DFT results

ilmenite-type LiNbO3 (R-3, #148)
functional: r2SCAN
density ρ: 4.41 g/cm3
signed distance to the hull of all other phases (positive above): 31 meV atom⁻¹
cohesive energy: 6.07 eV/atom
expt.: LiNbO3 (trigonal 3m, R3c): density 4.64 g/cm³ (single crystal)

Ca2Ga2Se2S3 (Pbca)
functional: r2SCAN
density ρ: 3.53 g/cm3
signed distance to the hull of all other phases (positive above): 111 meV atom⁻¹
cohesive energy: 4.05 eV/atom

FeSbTe (P21/c, #14)
functional: r2SCAN
density ρ: 8.24 g/cm3
signed distance to the hull of all other phases (positive above): 111 meV atom⁻¹
cohesive energy: 3.14 eV/atom
expt.: density 7.97 g/cm³ (arsenopyrite type, 298 K, X-ray density)

Cu23Ag17 (P1)
functional: r2SCAN
density ρ: 9.75 g/cm3
signed distance to the hull of all other phases (positive above): 115 meV atom⁻¹
cohesive energy: 3.34 eV/atom
electronic DOS g(EF): 0.28 per eV per atom

MnCo3Ge2 (P-3m1, #164)
functional: r2SCAN
density ρ: 8.91 g/cm3
signed distance to the hull of all other phases (positive above): 30 meV atom⁻¹
cohesive energy: 4.38 eV/atom
electronic DOS g(EF): 0.28 per eV per atom

FeCo2Ge3 (Cmmm)
functional: r2SCAN
density ρ: 7.67 g/cm3
signed distance to the hull of all other phases (positive above): 126 meV atom⁻¹
cohesive energy: 4.30 eV/atom
electronic DOS g(EF): 0.49 per eV per atom

InAl2P3 (Imm2, #44)
functional: r2SCAN+rVV10
density ρ: 3.30 g/cm3
signed distance to the hull of all other phases (positive above): 4 meV atom⁻¹
cohesive energy: 4.06 eV/atom

L12 Zr3Al
functional: r2SCAN
density ρ: 5.95 g/cm3
signed distance to the hull of all other phases (positive above): -11 meV atom⁻¹
cohesive energy: 5.48 eV/atom
electronic DOS g(EF): 0.68 per eV per atom
expt.: density 5.971 g/cm³ (X-ray density)